1. wurtzite zinc(II) oxide [P63mc], nitrogen incorporated on the oxygen sublattice neighboring a hydrogen interstitial defect (N_O–H_i), charge 0, atom: Zn with 3 O at 1.98 to 1.99 Å and 1 N at 2.02 Å, 2.0 Å from the defect: PBEsol ΔSCF on r²SCAN geometries (remark: such values missed their lab check, which had only other elements) core-level Zn 2p binding-energy shift (relative to the perfect crystal) 0.22 eV
2. amorphous InGaZnO4 of low density (5.24 g/cm³), Zn atom (neighbours O at 1.91, 1.96, 1.97 and 2.17 Å; nearest metal Zn at 3.02 Å; 2.62 Å from the defect) at interstitial H (charge +1; as a hydroxyl; nearest metals Zn at 2.4 Å, In at 2.6 Å, Zn at 2.6 Å, Zn at 2.8 Å and In at 2.9 Å): LAK ΔSCF on r²SCAN geometries (remark: not checked against measurements; a learned potential made the glass; without the cell's charged background, about 0.2 eV higher per unit of positive charge) core-level Zn 2p binding-energy shift (relative to its element's mean in the defect-free film) 0.43 eV
3. amorphous indium zinc oxide with an atomic In:Zn ratio of 1:1, Zn atom (with a share of the trapped electrons; neighbours O at 1.96, 2.07 and 2.09 Å; nearest metal In at 2.61 Å; 3.09 Å from the defect) at interstitial H (charge -1; as a hydroxyl; nearest metals In at 2.7 Å, In at 2.7 Å, In at 2.9 Å, In at 3.1 Å and Zn at 3.1 Å): LAK ΔSCF on r²SCAN geometries (remark: not checked against measurements; a learned potential made the glass; it may ionize in a larger cell; metals trap two of the electrons, and in HSE06 such forms are almost never as stable as charge +1; includes a lasting rearrangement of the glass; without the cell's charged background, about 0.2 eV higher per unit of positive charge) core-level Zn 2p binding-energy shift (relative to its element's mean in the defect-free film) 0.09 eV
4. amorphous In-Ga-Zn oxide (In:Ga:Zn = 1:1:2), Zn atom (neighbours O at 1.90, 1.94, 1.98 and 2.07 Å; nearest metal Zn at 2.92 Å), defect-free, quenched sample 2: LAK ΔSCF on r²SCAN geometries (remark: not checked against measurements; a learned potential made the glass) core-level Zn 2p binding-energy shift (relative to its element's mean in the defect-free film) -0.54 eV
5. amorphous Ga-Zn oxide (Ga:Zn = 1:5), Zn atom (neighbours O at 1.92, 1.95, 1.95 and 2.18 Å; nearest metal Zn at 2.84 Å; 3.42 Å from the defect) at an O vacancy (charge +2; the missing O was bonded to 4 Zn; nearest metals Zn at 2.3 Å, Zn at 2.7 Å, Zn at 2.8 Å, Zn at 3.4 Å and Zn at 3.7 Å): LAK ΔSCF on r²SCAN geometries (remark: not checked against measurements; a learned potential made the glass; without the cell's charged background, about 0.2 eV higher per unit of positive charge) core-level Zn 2p binding-energy shift (relative to its element's mean in the defect-free film) -0.13 eV
6. amorphous In-Zn oxide (In:Zn = 1:5), Zn atom (with a share of the trapped electrons; neighbours O at 1.95, 1.97 and 1.99 Å; nearest metal Zn at 2.63 Å; 2.49 Å from the defect) at interstitial H (charge -1; as a hydroxyl; nearest metals Zn at 2.4 Å, Zn at 2.5 Å, Zn at 2.5 Å, Zn at 2.6 Å and Zn at 2.7 Å): r²SCAN ΔSCF (remark: not checked against measurements; a learned potential made the glass; metals trap two of the electrons, and in HSE06 such forms are almost never as stable as charge +1; includes a lasting rearrangement of the glass; without the cell's charged background, about 0.2 eV higher per unit of positive charge) core-level Zn 2p binding-energy shift (relative to its element's mean in the defect-free film) 0.28 eV
7. amorphous indium zinc oxide with an atomic In:Zn ratio of 1:3, Zn atom (neighbours O at 1.94, 1.96 and 2.03 Å; H at 1.64 Å; nearest metal Zn at 2.79 Å; 1.64 Å from the defect) at an O vacancy holding two H (charge 0; as two H on metals; the missing O was bonded to 2 In and 2 Zn; nearest metals Zn at 1.9 Å, Zn at 2.3 Å, In at 2.4 Å, In at 2.6 Å and Zn at 2.7 Å): HSE06 ΔSCF on r²SCAN geometries (remark: not checked against measurements; a learned potential made the glass; includes a lasting rearrangement of the glass) core-level Zn 2p binding-energy shift (relative to its element's mean in the defect-free film) 0.17 eV
8. amorphous In-Ga-Zn oxide (In:Ga:Zn = 1:3:2), Zn atom (neighbours O at 1.91, 2.01 and 2.05 Å; H at 1.64 Å; nearest metal Ga at 3.00 Å; 1.64 Å from the defect) at an O vacancy holding one H (charge -1; as H on metal; the missing O was bonded to 1 In, 1 Ga and 1 Zn; nearest metals Zn at 1.5 Å, Ga at 1.6 Å, In at 2.4 Å, Ga at 3.1 Å and Zn at 3.3 Å): r²SCAN ΔSCF (remark: not checked against measurements; a learned potential made the glass; the structure isn't a minimum in HSE06; metals trap two of the electrons, and in HSE06 such forms are almost never as stable as charge +1; without the cell's charged background, about 0.2 eV higher per unit of positive charge) core-level Zn 2p binding-energy shift (relative to its element's mean in the defect-free film) -0.29 eV